DFT results

Calculations on Na3NbO4 (sodium orthoniobate) in I-43m, #217 with DFT-r2SCAN yield a magnetic moment of 0.00 μB/atom.
Calculations on Nb5SiZn2 in I4/mcm, #140 with DFT-r2SCAN yield a magnetic moment of 0.00 μB/atom.
With DFT-r2SCAN, we obtain for MgSb3Zn2 in P2_1/c, #14 a magnetic moment of 0.00 μB/atom.
With DFT-r2SCAN, we obtain for mullite-type Bi2Ga4O9 a magnetic moment of 0.00 μB/atom.
With DFT-r2SCAN, we obtain for wurtzite-derived BeCN2 a magnetic moment of 0.00 μB/atom.
With r2SCAN+U, we obtain for Ti2V2O9 in C2/c a magnetic moment of 0.00 μB/atom.
Calculations on CuNb2BSe2 in P3m1 with DFT-r2SCAN yield a magnetic moment of 0.00 μB/atom.
With HSE06+D3, we obtain for ordered SbTe0.5S2.5 in Cmcm, #63 a magnetic moment of 0.00 μB/atom.